{"formula": "Ti4Ru2CN", "sg": "No. 164", "case": "constrained to the Ti4Mo2CN lattice", "xc": "r²SCAN", "near-Fermi-level density of states (DOS, window half-width ≈ 0.2 eV) [states/eV per atom]": 0.569}
{"formula": "Ni3Cu3Sn2", "sg": "No. 25", "case": "+0.5% uniaxial deformation along [001]", "xc": "PBEsol", "near-Fermi-level density of states (DOS, window half-width ≈ 0.2 eV) [states/eV per atom]": 0.513, "strain energy [meV atom⁻¹]": 0.114, "axial stress under uniaxial loading (tensile positive) [GPa]": 0.579}
{"formula": "ZrTa2Si6", "sg": "No. 21", "xc": "LDA", "near-Fermi-level density of states (DOS, window half-width ≈ 0.2 eV) [states/eV per atom]": 0.207}
{"formula": "Ta3SiGe4", "sg": "No. 215", "xc": "r2SCAN+SOC", "near-Fermi-level density of states (DOS, window half-width ≈ 0.2 eV) [states/eV per atom]": 0.696}
{"formula": "Co2NiSi6", "sg": "No. 139", "case": "(001) in-plane biaxial strain of -1.2%", "xc": "LDA", "near-Fermi-level density of states (DOS, window half-width ≈ 0.2 eV) [states/eV per atom]": 0.259}
{"formula": "ZrRh", "sg": "Pm-3m", "xc": "r²SCAN", "near-Fermi-level density of states (DOS, window half-width ≈ 0.2 eV) [states/eV per atom]": 0.900, "mean Fermi velocity ⟨v_F⟩ [10⁵ m/s]": 5.792}
{"formula": "Os4Cd3Si3", "sg": "No. 12", "xc": "optB86b-vdW", "remark": "doubtful: the average over energy may be far from the value at the Fermi level itself, and can even change the other way", "near-Fermi-level density of states (DOS, window half-width ≈ 0.2 eV) [states/eV per atom]": 0.712}
{"formula": "rutile VO2", "sg": "P42/mnm", "case": "-1.2% biaxial strain in the (110) plane", "xc": "LDA", "near-Fermi-level density of states (DOS, window half-width ≈ 0.2 eV) [states/eV per atom]": 0.544, "electron spin polarization in an energy window around E_F [%]": 62.77, "maximum site-projected spin moment [Bohr magnetons]": 1.050}
{"formula": "Ru2P", "sg": "No. 189", "xc": "PBE", "near-Fermi-level density of states (DOS, window half-width ≈ 0.2 eV) [states/eV per atom]": 0.912}
{"formula": "HgB2CSn", "sg": "No. 31", "case": "constrained to the HgB2CGe lattice", "xc": "rev-vdW-DF2", "near-Fermi-level density of states (DOS, window half-width ≈ 0.2 eV) [states/eV per atom]": 0.306}
{"formula": "LiPd2Sn", "sg": "No. 225", "xc": "r²SCAN", "near-Fermi-level density of states (DOS, window half-width ≈ 0.2 eV) [states/eV per atom]": 0.378, "mean Fermi velocity ⟨v_F⟩ [10⁵ m/s]": 9.166}
{"formula": "SnCdSSe", "sg": "No. 6", "case": "(001) in-plane biaxial strain of +1.5%", "xc": "rev-vdW-DF2", "near-Fermi-level density of states (DOS, window half-width ≈ 0.2 eV) [states/eV per atom]": 0.064, "strain energy [meV atom⁻¹]": 1.365, "average in-plane stress (σ_xx + σ_yy)/2 (tensile > 0) [GPa]": 0.662}
{"formula": "tetragonal TiH2", "case": "(110) in-plane biaxial strain of +0.5%", "xc": "LDA", "near-Fermi-level density of states (DOS, window half-width ≈ 0.2 eV) [states/eV per atom]": 0.456, "mean Fermi velocity ⟨v_F⟩ [10⁵ m/s]": 2.127, "strain energy [meV atom⁻¹]": 0.174, "average in-plane stress (σ_xx + σ_yy)/2 (tensile > 0) [GPa]": 0.202}
{"formula": "bcc W", "xc": "LDA", "near-Fermi-level density of states (DOS, window half-width ≈ 0.2 eV) [states/eV per atom]": 0.483, "mean Fermi velocity ⟨v_F⟩ [10⁵ m/s]": 8.066}
{"formula": "AgAl3", "sg": "No. 65", "case": "+1.6% axial strain along [010] at fixed cross-section", "xc": "PBE", "near-Fermi-level density of states (DOS, window half-width ≈ 0.2 eV) [states/eV per atom]": 0.357}
{"formula": "Ni2AlAs", "sg": "Pmc21", "case": "+2% biaxial strain in the (100) plane", "xc": "r2SCAN+rVV10", "near-Fermi-level density of states (DOS, window half-width ≈ 0.2 eV) [states/eV per atom]": 0.346}
{"formula": "BiNbTe4", "sg": "No. 187", "xc": "LDA", "near-Fermi-level density of states (DOS, window half-width ≈ 0.2 eV) [states/eV per atom]": 0.880}
{"formula": "V2TaMoC4", "sg": "No. 12", "xc": "revPBE", "near-Fermi-level density of states (DOS, window half-width ≈ 0.2 eV) [states/eV per atom]": 0.455}
{"formula": "Mn3ZnN", "sg": "No. 221", "xc": "PBE", "near-Fermi-level density of states (DOS, window half-width ≈ 0.2 eV) [states/eV per atom]": 0.766, "electron spin polarization in an energy window around E_F [%]": -17.77, "maximum site-projected spin moment [Bohr magnetons]": 1.313, "experimental value": "ordered moment = 0.617 μB (cubic, for Mn, 4.2 K, Mn I site)"}
{"formula": "Ga2Al2N3P", "sg": "No. 156", "xc": "PBE", "near-Fermi-level density of states (DOS, window half-width ≈ 0.2 eV) [states/eV per atom]": 0.057}
{"formula": "ordered Nb0.8Ta0.2N", "sg": "No. 12", "xc": "PBE", "near-Fermi-level density of states (DOS, window half-width ≈ 0.2 eV) [states/eV per atom]": 0.391}
{"formula": "B1 TaC", "case": "(001) in-plane biaxial strain of -2%", "xc": "PBE", "near-Fermi-level density of states (DOS, window half-width ≈ 0.2 eV) [states/eV per atom]": 0.306, "mean Fermi velocity ⟨v_F⟩ [10⁵ m/s]": 9.855, "strain energy [meV atom⁻¹]": 25.53, "average in-plane stress (σ_xx + σ_yy)/2 (tensile > 0) [GPa]": -19.07}
{"formula": "Mg2CdWTe6", "sg": "No. 44", "xc": "PBE", "remark": "doubtful", "near-Fermi-level density of states (DOS, window half-width ≈ 0.2 eV) [states/eV per atom]": 0.198}
{"formula": "Pt2Pd", "sg": "No. 164", "xc": "PW91", "near-Fermi-level density of states (DOS, window half-width ≈ 0.2 eV) [states/eV per atom]": 1.884, "mean Fermi velocity ⟨v_F⟩ [10⁵ m/s]": 3.354}
{"formula": "body-centered cubic Au", "xc": "PBE", "remark": "doubtful", "near-Fermi-level density of states (DOS, window half-width ≈ 0.2 eV) [states/eV per atom]": 0.295}
{"formula": "ThCu2Pb2", "sg": "P4/nmm", "xc": "r2SCAN+SOC", "near-Fermi-level density of states (DOS, window half-width ≈ 0.2 eV) [states/eV per atom]": 0.291}
{"formula": "ZrTaCSi", "sg": "R3m", "xc": "PBE", "near-Fermi-level density of states (DOS, window half-width ≈ 0.2 eV) [states/eV per atom]": 0.640, "mean Fermi velocity ⟨v_F⟩ [10⁵ m/s]": 4.072}
{"formula": "Cu6AlSn", "sg": "Pmm2", "case": "+3% uniaxial strain along [001]", "xc": "revPBE+D3(BJ)", "near-Fermi-level density of states (DOS, window half-width ≈ 0.2 eV) [states/eV per atom]": 0.271}
{"formula": "Mg3Ge", "sg": "No. 176", "xc": "PBE", "remark": "doubtful: the k-mesh, or the interpolation on it, may be too coarse", "near-Fermi-level density of states (DOS, window half-width ≈ 0.2 eV) [states/eV per atom]": 0.384}
{"formula": "ruthenarsenite (RuAs)", "case": "-3% uniaxial deformation along [001]", "xc": "SCAN", "near-Fermi-level density of states (DOS, window half-width ≈ 0.2 eV) [states/eV per atom]": 0.873}
{"formula": "CrB-type HfAl", "case": "at 5 gigapascals", "xc": "PBE", "near-Fermi-level density of states (DOS, window half-width ≈ 0.2 eV) [states/eV per atom]": 0.539, "mean Fermi velocity ⟨v_F⟩ [10⁵ m/s]": 4.977}
{"formula": "NiSi", "sg": "No. 59", "case": "+2.4% uniaxial deformation along [010]", "xc": "WC", "near-Fermi-level density of states (DOS, window half-width ≈ 0.2 eV) [states/eV per atom]": 0.271, "mean Fermi velocity ⟨v_F⟩ [10⁵ m/s]": 5.636}